orthorhombic NbVSi(001) surface (Pnma) (t_film = 15.7 Å) was studied in HSE06, where its calculated band gap equals 0.0 eV.
A nanosheet of monoclinic Sb4S2SeTe3 (Cm) (2-layer-thick film) was studied in HSE06+D3(BJ), where its calculated band gap equals 0.4 eV.